| formula | symmetry | theory | MLFF-relaxed volume [A^3/atom] | formation energy of the structure optimised solely with a machine-learnt potential [eV atom⁻¹] | energy above hull after MLIP-only relaxation [meV/atom] |
|---|---|---|---|---|---|
| NaWSbO6 | Pc | the learned potential PET-MAD, at its own relaxed structure and not DFT's | 12.19 | -1.971 | 44 |
| Li2VPO4F2 | P-1 | a learned potential, which relaxed it where DFT didn't | 9.55 | -2.831 | 31 |